Calculated properties

## cubic VMnFeAl (F-43m), germanium substitutional on aluminum, 1 in 8
GGA-PBEsol results
substitution energy E_sub: -0.18 eV

## CrWCN (P3m1), P substituting for N, 1 in 9
LDA results
remark: doubtful: it includes the strain energy of another functional's geometry
substitution energy E_sub: 2.25 eV